Calculated properties

## AlLuO3 (R3c), Cd_{Al}, dopant: Cd, 12.5%
PBE0 results
computed largest gap near EF: 5.475 eV
computed gap between the highest occupied and lowest unoccupied levels: 0.000 eV
total spin moment per cell: 1 μB
max. atomic spin moment ms: 0.113 μB

## Co2PdSi6 (P-3m1)
LDA results
average DOS within approximately ±0.2 eV of the Fermi level: 0.262 states/eV per atom

## Pb6S5Se (P2/m), Ge_{Pb} (site 1 of 4), substituted fraction x = 1/12
HSE06@PBE results
computed largest gap near EF: 0.842 eV
computed gap between the highest occupied and lowest unoccupied levels: 0.842 eV

## ordered MoS1.5Se0.5, isolated sheet
LDA results
effective mass of electrons: 0.45 mₑ

## ordered SnSe0.5Te0.5 (R-3m)
GGA-PBEsol results
volume: 28.6 Å3/atom

## ordered NbAs0.5P0.5 (Cm)
GGA-PBE results
a: 12.07 Å
lattice constant b: 3.413 Å
length of lattice vector c: 10.22 Å

## MoNbS4 (C2/m)
PBE+D3(BJ) results
volume: 17.9 Å3/atom

## SnTiBa2O6 (Fm-3m)
rigid-ion Morse (force field) results
remark: doubtful
mixing energy relative to BaTiO3 and BaSnO3 in the R3m structure: -4.993 meV/atom

## NaO (P31m), F_{O} (site 1 of 2), substituted fraction x = 1/18
r²SCAN results
a: 6.100 Å
length of lattice vector c: 4.524 Å
mean dopant–nearest-neighbour distance: 2.274 Å
volume change per atom: 0.773 %

## C14 Os2Y, Hf_{Y}, dopant: Hf, 8.33%
WC results
average DOS within approximately ±0.4 eV of the Fermi level: 0.925 states/eV per atom

## Sn2AuPd (11-20) surface (P-3m1), d_slab = 4.2 Å
GGA-PBEsol results
remark: doubtful
average DOS within approximately ±0.2 eV of the Fermi level: 0.355 states/eV per atom

## L11 NiCu (R-3m), (11-20) surface, 3.8 Å film
GGA-PBE results
spin polarisation near the Fermi level: -63.53 %
max. atomic spin moment ms: 0.659 μB

## Sn2Cu3Ni3 (Pmm2), Pt_{Cu} (site 2 of 2), substituted fraction x = 1/12
GGA-PBE results
remark: doubtful: it includes the strain energy of another functional's geometry
substitution energy E_sub: -0.62 eV

## ordered Cd0.5Zn0.5Te (010) surface (Cm), d_slab = 4.4 Å
HSE06@PBE results
computed band gap Eg: 2.86 eV

## NiW (110) surface (P4/mmm), d_slab = 5.6 Å
LDA results
computed band gap Eg: 0.00 eV

## SnZrS4 (P3m1), As_{S} (site 4 of 4), substituted fraction x = 1/16
PBE+D3(BJ) results
a: 3.647 Å
length of lattice vector c: 11.71 Å
mean distance between the dopant and its 3 nearest neighbours: 2.736 Å
volume change per atom: 0.491 %

## ordered AlTe0.25Se0.375S0.375 (Cm), isolated sheet, 1 monolayer
HSE06@PBE results
computed band gap Eg: 2.12 eV

## ordered Hf0.5Zr0.5SiO4 (I-4m2), Bi_{Si} (site 2 of 2), substituted fraction x = 1/6
GGA-PBEsol results
remark: doubtful
substitution energy E_sub: 8.95 eV

## ordered Hf0.25Zr0.25Ti0.5Si2 (Cm), titanium-site vanadium, substituted fraction x = 1/4
r²SCAN results
average DOS within approximately ±0.4 eV of the Fermi level: 0.319 states/eV per atom

## Nb2Y3La3O14 (Pm)
r²SCAN results
harmonic mean of the directional hole effective masses: 1.984 mₑ

## antifluorite Rb2S (Fm-3m)
GGA-PBE results
mean electronic dielectric constant ε∞: 3.182
directionally averaged long-wavelength refractive index: 1.784
optical birefringence (extraordinary minus ordinary): 0.000

## CdZn3O4 (Cm), (010) surface, 8.3 Å film
WC results
VBM depth below vacuum: 5.94 eV

## B2AsSb (R3m), Si_{Sb}, substituted fraction x = 1/7
revPBE+D3(BJ) results
substitution energy E_sub: -0.76 eV

## Ge2SiC (Cm), neutral Va_{C} (site 1 of 2), 32-site supercell
GGA-PBEsol results
average DOS within approximately ±0.4 eV of the Fermi level: 0.192 states/eV per atom

## alpha-Al2O3 (R-3c)
r2SCAN+D4 results
computed minimum direct band gap: 6.830 eV
experiment: band gap = 8.7 eV (hR10, ceramic, >99% purity)

## SnTiS4 (Cm), isolated sheet, N = 2 layers
PBE+D3(BJ) results
average distance from each atom to its closest neighbor: 2.465 Å
thickness between the outermost atoms: 8.668 Å
average interlayer spacing: 5.742 Å

## ordered Hf0.5Zr0.5PtSe4 (C2/m)
PBE+D3(BJ) results
enthalpy of formation: -0.76 eV/atom

## baddeleyite-type HfO2
GGA-PBEsol results
computed largest gap near EF: 4.051 eV
computed gap between the highest occupied and lowest unoccupied levels: 4.051 eV
experiment: band gap = 6.0 eV (monoclinic, approximate)

## ordered Ge0.1Si0.9 (R3m), neutral Va_{Si} (site 7 of 9), 40-atom host supercell, Ge-rich regime
GGA-PBEsol results
remark: doubtful
formation energy: 2.44 eV

## spinel Ga2ZnO4 (Fd-3m), neutral Zn_{Ga}, 28-site supercell
GGA-PBEsol results
total spin moment per cell: 0.994 μB
max. atomic spin moment ms: 0.128 μB

## Ga7AsSb6 (Cm), S_{Sb} (site 3 of 6), substituted fraction x = 1/18
GGA-PBE results
substitution energy E_sub: -0.08 eV

## ordered HfSn0.5Si0.5O4 (I-4m2), Ga_{Si}, substituted fraction x = 1/4
GGA-PBEsol results
a: 6.672 Å
length of lattice vector c: 6.457 Å
mean distance between the dopant and its 4 nearest neighbours: 1.829 Å
volume change per atom: 1.223 %